Co2GeSi (P21/c) by WC (remark: doubtful) → electronic density of states near the Fermi level (within about 0.4 eV) 0.650 states/eV per atom
V2O5 (Pmm2), on the lattice of Ta2O5 by DFT (PBEsol) → electronic density of states near the Fermi level (within about 0.4 eV) 0.228 states/eV per atom
Mn5Si3-type pentatantalum trisilicide, +1% equibiaxial strain in (0001) by r2SCAN+rVV10 → electronic density of states near the Fermi level (within about 0.4 eV) 0.596 states/eV per atom
hafnium vanadium carbide (HfV2C3) (C2/m), lattice fixed to that of HfTa2C3 by DFT (PBEsol) → electronic density of states near the Fermi level (within about 0.4 eV) 0.573 states/eV per atom
iridium nickel silicide (IrNi3Si4) (Cc), +1.6% [001] uniaxial strain by WC → electronic density of states near the Fermi level (within about 0.4 eV) 0.276 states/eV per atom
TiCo6SiGe5 (P6mm), under 10 GPa by DFT-LDA → electronic density of states near the Fermi level (within about 0.4 eV) 0.697 states/eV per atom, maximum local spin moment 0.000 Bohr magnetons
La3Ti2AlO9 (P4/mmm) by DFT-LDA → electronic density of states near the Fermi level (within about 0.4 eV) 0.261 states/eV per atom
Pb5Ge2Si5 (P3m1) by DFT-LDA → electronic density of states near the Fermi level (within about 0.4 eV) 0.337 states/eV per atom